Computed values

According to DFT-r2SCAN, AgCrGeSe₃ (Cmcm) has a hole effective mass along the b axis of 1.2 m0, a hole effective mass along c of 1.8 m0 and a hole effective mass along the a axis of 2.4 m0.